First-principles data

Formula & Space group & Theory & Remark & ΔH$_{f}$ [eV per atom] \\
\hline
Mo$_{3}$ZrS$_{8}$ & Imm2, no. 44 & r2SCAN+rVV10 & doubtful: it includes the strain energy of another functional's geometry & -1.12 \\
Zr$_{3}$MgC$_{2}$ & P6$_{3}$/mmc, no. 194 & HSE06 hybrid DFT & doubtful: it includes the strain energy of another functional's geometry & -0.75 \\
SrMgGa4 & P-6m2 & rSCAN & doubtful: it includes the strain energy of another functional's geometry & -0.37 \\
CuFeO$_{3}$ & R$\bar{3}$, no. 148 & GGA-PBEsol & - & -1.03 \\